Formula	Symmetry	Theory	Shear modulus [GPa]	Young's modulus [GPa]	experimental value
zinc-blende ZnS	#216	r2SCAN	36	93	shear modulus = 32.3 GPa (sphalerite, isotropic polycrystalline average), Young's modulus = 75 GPa (zincblende)